DFT results

crystal & case & functional & remark & computed electronic band gap [eV] \\
\hline
Al$_{3}$Yb & (311) thin film, ~8 Å thick & MS-PBEl & 4f levels left out & 0.00 \\